First-principles data

| compound | case | functional | remark | result |
|---|---|---|---|---|
| Cl-terminated Si(100)-(2×1), one Cl per dimer atom | etch step (*Si)2(*SiCl)Si• + CH3Cl(g) → (*Si)2(*SiCl)SiCl + CH3(g) (the dangling bond taking Cl from CH3Cl), periodic surface cell, 1.18 nm² in area | r²SCAN+rVV10 | - | ΔE_ZPE for the barrier measured from the adsorbed state -0.06 eV; ΔZPE‡ (separated reactants → TS) -0.03 eV; ZPE correction to E_ads before reaction 0.03 eV; ZPE(separated products) − ZPE(separated reactants) -0.17 eV |
| amorphous SiO2 with 4.1 OH per nm² | reaction O-H* + Ru(acac)3 → O-Ru(acac)2* + Hacac (Ru(acac)3 = tris(acetylacetonato)ruthenium) at a full inhibitor layer of bis(dimethylamino)dimethylsilane (bound by SiMe2(NMe2)2 + H* → SiC4H12N* + C2H7N; 2.1 per nm²), less one molecule per cell,, 1.45 nm² cell, gas at 10 Pa | transition-state theory on r²SCAN+rVV10 | not checked against measurements; one patch of a glass that a learned potential made; the reference layer relaxed to a lower form; the slab has a lower form; with estimated vibrations | k_B T² d ln k/dT for the reaction from the adsorbed state at 250 °C 1.31 eV; log10 of the forward prefactor in s⁻¹ at 250 °C, with the adsorbed state as the initial state 10.6; log10 k_fwd (k_fwd in s⁻¹, adsorbed reactant) at 250 °C -2.0; log10 of the back-reaction rate constant in s⁻¹ at 250 °C 7.1; Arrhenius activation energy for desorption of the gaseous product at 250 °C 1.13 eV; log10(A_des / s⁻¹) for the gaseous product at 250 °C 17.7 |